| Formula | Space group | Case | Method | Remark | Result |
|---|---|---|---|---|---|
| baddeleyite (zirconia) | - | vacancy–strontium defect pair (V_{O}–Sr_{Zr}), charge +1, spin 1/2, on the O site with 3 Zr at a mean 2.09 Å, about C1 symmetry, nucleus: O with 4 Zr at 2.17 to 2.27 Å, 2.82 Å from the atom with the most spin | HSE06 | this charge is never the stable one | ¹⁷O A_iso -4.22 MHz; anisotropic part b of the ¹⁷O hyperfine interaction (A∥ = a_iso + 2b) -3.56 MHz; C_Q(¹⁷O) -0.87 MHz; η_Q 0.85; ∫(ρ↑ − ρ↓) dV over the atom's Voronoi cell 0.019 electrons; local s-channel spin population (PAW-sphere projection) 0.001 electrons |
| alpha-Al2O3 | R-3c | Hf on Al's site next to Hf on Al's site, charge 0, spin 1, about Ci symmetry, nucleus: Al with 6 O at 1.77 to 2.03 Å, 3.32 Å from the atom with the most spin, mean of 2 alike | r2SCAN on HSE06 geometries | the ground state is unsure; the isotropic part lacks core polarization | a_iso(²⁷Al) 14.6 MHz; axial part b of the aluminum-27 hyperfine interaction (A∥ = A_iso + 2b) 0.94 MHz |
| CHOH adsorbed on Mo(110) already carrying 7.1 CO adsorbates per square nanometre | - | simulation cell of 1.12 nm² in the surface plane | r2SCAN+rVV10//rev-vdW-DF2 | the same calculation in rev-vdW-DF2 missed its lab check on clean surfaces | formation energy referenced to gas-phase CH4, H2O and H2 1.12 eV |
| amorphous Ga-Zn oxide (Ga:Zn = 1:5) | - | Zn atom (bonded to 5 O at 2.01 to 2.11 Å), defect-free, quenched sample 3 | r2SCAN with semicore states | such values missed their lab check; a learned potential made the glass | ⁶⁷Zn quadrupolar coupling constant C_Q 14.3 MHz |
| SiH(NMe2)3 adsorbed on a free monolayer of WS2 | - | undissociated, 0.72 molecules/nm² | r2SCAN+rVV10 | - | total Bader charge summed over the adsorbate atoms, net of nuclear charge 0.01 e; adsorption-induced vacuum level shift -0.30 eV |
| the reaction SiH3CH3* → SiH2CH3* + H* on Si-terminated PtSi(011) (axes b < a < c) precovered with 5.1 F per nm² | - | 1.58 nm² cell | RPBE//rev-vdW-DF2 | any barrier to entering the layer is left out | energy of the activated complex relative to the reactant in the gas phase 0.82 eV |
| Mg-substituted polar orthorhombic HfO2 with Mg on 6.25% of cation sites and 3.12% of the O sites vacant to compensate it | - | (111)-oriented film at +2% epitaxial strain, biaxial, one Hf30Mg2O62 special quasirandom structure, uniform switching through the t-phase | r2SCAN+rVV10 | this method missed its lab check; the tetragonal structure is distorted; real films switch at far lower fields | intrinsic coercive field from the maximum slope of the switching path, forward 12.9 MV/cm; E_c,int from the path's maximum slope, backward direction 13.4 MV/cm |
| substitutional N on an O site with added H near the amorphous Al2O3/amorphous InGa3Zn2O8 interface | - | in the amorphous InGa3Zn2O8, 2.5 Å away from interface 1 | r²SCAN | one site in one model; the passivant doesn't stay bonded at the defect; this method missed its lab check | oxygen-hydrogen bond length, charge state +6 0.983 Å; O-H stretch harmonic vibrational frequency in the +6 charge state 3310 1/cm; anharmonic oxygen-hydrogen stretching wavenumber, charge +6 3006 1/cm; harmonic ν(O-D) at q = +6 2409 1/cm; anharmonically corrected O-D stretch wavenumber for charge state +6 2249 1/cm |
| cubic yttrium oxide | Ia-3 | oxygen–hafnium defect pair (O_{i}–Hf_{Y}), charge 0, spin 1/2, on the Y site with 6 O at a mean 2.28 Å, about C1 symmetry, nucleus: Y with 7 O at 2.24 to 2.49 Å, 2.29 Å from the atom with the most spin | DD-PBE0 on HSE06 geometries | this charge is never the stable one | ∫(ρ↑ − ρ↓) dV over the atom's Voronoi cell -0.007 electrons |
| interstitial O in amorphous In-Ga-Zn oxide (In:Ga:Zn = 1:3:6) | - | at a site where it rests at charge 0 as a peroxide ion, with O bonded to Ga at 1.92 Å, Zn at 2.02 Å, and O bonded to Zn at 2.05 Å, Zn at 2.06 Å, In at 2.65 Å | r²SCAN | a learned potential made the glass; not checked against measurements, and a related check on crystals missed; a single hole may be bound too weakly; one site in one model | (0/-1) acceptor level above the valence band 0.35 eV |
| solid Fe(C9H14P)(C5H5) (C9H14P has SMILES CC(C)(C)[PH+]=C1C=CC=C1) | - | molecular crystal structure, sp. gr. P212121, primitive cell containing 4 f.u. | r2SCAN+rVV10//rev-vdW-DF2 | the same calculation in rev-vdW-DF2 missed its lab check on differences between like compounds | vibrationless sublimation energy Δ_subE at 0 K 111.3 kJ/mol; latent heat of sublimation at 298 K 106.2 kJ/mol |
| amorphous ternary oxide containing indium and zinc in a mole ratio of 2 to 1 | - | In atom (bonded to 6 O; 2.81 Å from the defect) at an O vacancy holding two H (charge 0; as two H on metals; the missing O was bonded to 4 In; nearest metals In at 1.9 Å, In at 2.1 Å, In at 2.4 Å, In at 2.6 Å and In at 3.4 Å) | r²SCAN | not checked against measurements; a learned potential made the glass; with the core hole its sign may differ | initial-state In 1s core-level binding energy shift relative to the In average in the defect-free film 0.04 eV; In 1s binding energy shift without final-state effects, relative to the same atom in the absence of the defect 0.11 eV |